Crystal; Space group; Method; Lattice constant a [Å]; Lattice constant c [Å]
YMnCrSi2; I-4m2; DFT-r2SCAN; 4.009; 10.50